First-principles data

formula, space group, system, method, (0/−) CTL above the VBM [eV], (0/−) CTL below the CBM [eV]
MgZn2Te3, Cc, "N replacing Te, 4a (0.37, 0.41, 0.11)", hybrid DFT (HSE06), 0.08, 2.51